α-AlF3 [R-3c], interstitial K by r²SCAN (remark: this charge state isn't settled) → nearest-neighbour K–F distance, charge state 0 2.29 Å